First-principles data

Within r²SCAN+rVV10, Fe-doped m-ZrO2 (P21/c), 18.8 cat% Fe, with 4.69% compensating O vacancies (stress-free, one quasi-random Zr26Fe6O61 cell) (remark: an electronic state is unsure) is found to have an average Z*_Born(Fe) of 3.64 e, an average Z*_Born(Zr) of 5.29 e and an average Z*_Born(O) of -2.61 e.
polar orthorhombic Hf0.5Zr0.5O2 (space group 29) with cation-site Fe at 18.8% and compensating O vacancies on 4.69% of the O sublattice (stress-free, one quasi-random Hf13Zr13Fe6O61 cell) was studied in r²SCAN+rVV10 (remark: an electronic state is unsure), where its average Z*_Born(Fe) equals 3.59 e, its average Z*_Born(Hf) equals 5.29 e, its average Z*_Born(Zr) equals 5.33 e and its average Z*_Born(O) equals -2.62 e.
the tetragonal (P42/nmc) phase of Hf0.5Zr0.5O2 doped with Fe on 6.25% of cation sites, with 1.56% of the O sites vacant for charge compensation (stress-free, one quasi-random Hf15Zr15Fe2O63 cell) was studied in r²SCAN+rVV10 (remark: the cell is held, and may deform if free), where its average Z*_Born(Fe) equals 3.45 e, its average Z*_Born(Hf) equals 5.29 e, its average Z*_Born(Zr) equals 5.38 e and its average Z*_Born(O) equals -2.65 e.
Within r²SCAN+rVV10, the tetragonal (P42/nmc) phase of HfO2 doped with Fe on 18.8% of cation sites, with 4.69% of the O sites vacant for charge compensation (stress-free, one quasi-random Hf26Fe6O61 cell) (remark: the tetragonal cell is distorted, and is tetragonal only on average) is found to have an average Z*_Born(Fe) of 3.55 e, an average Z*_Born(Hf) of 5.24 e and an average Z*_Born(O) of -2.58 e.
the tetragonal (P42/nmc) phase of HfO2 doped with Fe on 12.5% of cation sites, with 3.12% of the O sites vacant for charge compensation (stress-free, one quasi-random Hf28Fe4O62 cell) was studied in r²SCAN+rVV10 (remark: the tetragonal cell is distorted, and is tetragonal only on average), where its average Z*_Born(Fe) equals 3.50 e, its average Z*_Born(Hf) equals 5.24 e and its average Z*_Born(O) equals -2.59 e.
Within r²SCAN+rVV10, polar orthorhombic ZrO2 (space group 29) with cation-site Fe at 12.5% and compensating O vacancies on 3.12% of the O sublattice (stress-free, one quasi-random Zr28Fe4O62 cell) is found to have an average Z*_Born(Fe) of 3.67 e, an average Z*_Born(Zr) of 5.36 e and an average Z*_Born(O) of -2.66 e.